Calculated properties

crystal & space group & case & method & near-Fermi-level density of states (DOS, window half-width ≈ 0.4 eV) [states/eV per atom] \\
\hline
orthorhombic Nb$_{14}$PtSn & Cmmm & neutral Pt on the Nb site (site 2 of 6), calculated in a cell of 32 atoms & HSEsol & 0.710 \\